We ran r2SCAN on an In atom (bonded to 4 O; 2.54 Å from the defect) at interstitial H (charge +1; as a hydroxyl; nearest metals In at 2.5 Å, In at 2.5 Å, Zn at 2.6 Å, In at 2.7 Å and In at 2.7 Å) in low-density amorphous InGaZnO₄ (4.75 g/cm³) (remark: such values missed their lab check, which had only other elements; a learned potential made the glass) and found that its C_Q(¹¹⁵In) is -267 MHz and its asymmetry ηQ of the quadrupole coupling tensor is 0.50.